First-principles data

Sr₂NbWN₅ in Cmc2₁, no. 36
functional: r²SCAN
electron band mass: 1.90 m_e

CaFeSiO4·H2O in Cc
functional: r²SCAN+U
electron band mass: 0.74 m_e

Sr₂H₃Br in P3̄m1, no. 164
functional: r²SCAN
electron band mass: 0.54 m_e

Mg₂NiBr₆ in C2/m, no. 12
functional: r²SCAN+U+rVV10
electron band mass: 5.40 m_e

Cs₂B₆H₆ in Fm3̄m, no. 225
functional: r²SCAN
electron band mass: 0.71 m_e

Bi₆GeTe₁₀ in R3̄m, no. 166
functional: r²SCAN+rVV10
electron band mass: 0.34 m_e

LiVOsSi in F-43m
functional: r²SCAN
electron band mass: 0.54 m_e

NaClO₄·H₂O in C2/c, no. 15
functional: r²SCAN
electron band mass: 0.60 m_e

Na₂LiCuTe₂ in Ibam, no. 72
functional: r²SCAN
electron band mass: 0.20 m_e

KFeAs₂O₇ in P1̄, no. 2
functional: r²SCAN+U
electron band mass: 22.00 m_e

BaLaAgTe₃ in Cmcm, no. 63
functional: r²SCAN+rVV10
electron band mass: 0.68 m_e

C₁₆H₁₄N₄OS in P1̄, no. 2
functional: r²SCAN+rVV10
electron band mass: 17.00 m_e

K2TlInSe4 in I-4
functional: r²SCAN+rVV10
electron band mass: 0.34 m_e

C₁₈H₁₆O₅ in P1̄, no. 2
functional: r²SCAN+rVV10
electron band mass: 28.00 m_e

Fr₂Cu₂HfSe₄ in C222, no. 21
functional: r²SCAN+rVV10
electron band mass: 0.56 m_e

Ba₃CeScS₆ in R3̄c, no. 167
functional: r²SCAN+rVV10
electron band mass: 2.20 m_e

Sr₂CaMoO₆ in C2/m, no. 12
functional: r²SCAN
electron band mass: 1.20 m_e

Na₃Li₂AtO₆ in C2/m, no. 12
functional: r²SCAN
electron band mass: 0.71 m_e

ordered In₀.₇₅Ga₀.₂₅Sb in I4̄2m, no. 121
functional: r²SCAN+rVV10
electron band mass: 0.02 m_e

Cd₂Zn₂Te₃Se in C2, no. 5
functional: r²SCAN+rVV10
electron band mass: 0.11 m_e

KSrBP₂O₈ in Cc, no. 9
functional: r²SCAN
electron band mass: 0.55 m_e

NASICON-type CaTi₄(PO₄)₆
functional: r²SCAN
electron band mass: 28.00 m_e

Tb₂CBrCl in P3m1, no. 156
functional: r²SCAN+rVV10
electron band mass: 0.47 m_e

CuPdP₂O₇ in C2, no. 5
functional: r²SCAN
electron band mass: 5.40 m_e